Simulation summary

compound  case  functional  remark  result
H2O* + O* → 2 OH* on the Al-terminated NiAl(100) surface  -  optB88-vdW//rev-vdW-DF2  not checked against measurements  reaction energy relative to isolated adsorbed species, without coadsorbate interactions -1.10 eV
the reaction cyclo[C(CHCHO)CHCHCHCH]* + O* → cyclo[C(CHCO)CHCHCHCH]* + OH* on Rh(100)  -  r2SCAN+rVV10//rev-vdW-DF2  not checked against measurements  reaction energy relative to isolated adsorbed species, without coadsorbate interactions -0.08 eV
the reaction Al(N(CH3)2)2(acac)* → Al(N(CH3)2)(acac)* + N(CH3)2* on Al/Cu-terminated η2-CuAl(001) (axes b < c < a)  acac: acetylacetonate  rev-vdW-DF2  this method puts whole depositions too far uphill  reaction energy relative to isolated adsorbed species, without coadsorbate interactions -0.15 eV
clean amorphous Al2O3 surface  etch step COF2(g) → COF (on 1 Al and 1 O) + F (on 1 Al), with the surface's O-Al parted (COF2 breaking its C-F bond), 1.11 nm² cell  RPBE//r2SCAN+rVV10  not checked against measurements; one patch of a glass that a learned potential made  product energy relative to the separated reactants -1.00 eV
elementary step N2H4* → NH2NH* + H* on CO-covered Mo(110) with 12.5 preadsorbed CO per nm²  1.12 nm² cell  rev-vdW-DF2  not checked against measurements  reaction energy relative to isolated adsorbed species, without coadsorbate interactions -0.66 eV
bare (-111) surface of monoclinic ZrO2  ligand transfer O* + BF3 → O-BF2* + F*, which hands F to a top Zr atom (originally bonded to 6 O), 1.33 nm² cell  RPBE//r2SCAN+rVV10  not checked against measurements; the ligand ends on another atom  reaction energy relative to the separated reactants -1.09 eV; minimum ΔE_rxn over the sites sampled (separated reactants → product) -0.69 eV
dissociation of adsorbed Co(CH2CHCH2) into Co* and CH2CHCH2* on Co/Si-terminated CoSi2(110)  -  RPBE//rev-vdW-DF2  this method puts whole depositions too far uphill  reaction energy relative to isolated adsorbed species, without coadsorbate interactions -0.46 eV
Ni(PF3)3(ads) → Ni(PF3)2(ads) + PF3(ads) on Ni2Al3(10-11) with Al termination  -  optB88-vdW//rev-vdW-DF2  this method puts whole depositions too far uphill; an adsorbate has partly split  reaction energy relative to isolated adsorbed species, without coadsorbate interactions -2.03 eV
OH/NH-terminated β-Si3N4(0001) (6.0 OH/nm², 6.0 NH/nm²)  etch step (*N)2Si(OH)2 + H2O(g) → (*N)Si(OH)3 + *NH (H2O breaking the Si-N back bond; once the site has reacted with 1 H2O; the site also has a dative bond to *NH2), 1.50 nm² cell  rev-vdW-DF2//r2SCAN+rVV10  not checked against measurements; includes the relief of any strain from the step before; other bonds change too; the surface is metastable, as it has a lower form  product energy relative to the separated reactants -1.53 eV
the reaction BHOC(CH3)(CHC(CH3)(O))* → acac* + BH* on Pt(111)  acac: acetylacetonate  RPBE//rev-vdW-DF2  not checked against measurements  reaction energy relative to isolated adsorbed species, without coadsorbate interactions 0.37 eV
dissociation of adsorbed N2H4 into 2 adsorbed NH2 on Ru(10-15) with 5.9 preadsorbed C2H5 per nm²  1.35 nm² cell  RPBE//rev-vdW-DF2  not checked against measurements; the layer has a lower arrangement that the search missed; the search may have missed a lower arrangement of the layer  reaction energy relative to isolated adsorbed species, without coadsorbate interactions -1.88 eV
reaction Ta((CH3)3CN)(N(CH3)2)2* → Ta((CH3)3CN)(N(CH3)2)* + N(CH3)2* on N-terminated ε-TaN(10-11)  -  RPBE//rev-vdW-DF2  this method puts whole depositions too far uphill  reaction energy relative to isolated adsorbed species, without coadsorbate interactions -0.22 eV
N transfer from adsorbed CH2N to the Mo/Si-terminated tetragonal MoSi2(110) surface to give CH2* and N*  -  rev-vdW-DF2  not checked against measurements  reaction energy relative to isolated adsorbed species, without coadsorbate interactions -0.39 eV
AlH3Cl* + RuCl3* → RuHCl3* + AlH2Cl* step on the (110) surface of RuAl with mixed Al/Ru termination  -  rev-vdW-DF2  this method puts whole depositions too far uphill  reaction energy relative to isolated adsorbed species, without coadsorbate interactions -1.23 eV
HfH(NH2)Cl(a) → Hf(NH2)Cl(a) + H(a) on HfN(100)-Hf/N  -  optB88-vdW//rev-vdW-DF2  this method puts whole depositions too far uphill  reaction energy relative to isolated adsorbed species, without coadsorbate interactions 0.30 eV
borophosphosilicate glass (BPSG) with 3 B and 2 P atoms per 14 Si atoms (Si28B6P4O75 cell)  reaction P-O + H2S → P-SH + H-O of one molecule with one P-O bond, lowest found in a search over such bonds  PBE0-D3(BJ) on r2SCAN+rVV10 geometries  the same calculation in r2SCAN+rVV10 missed its lab check on reaction energies; the glass is a bond-switching model  ΔE_r with respect to the isolated gas molecule and the empty glass host (exothermic if < 0) -0.08 eV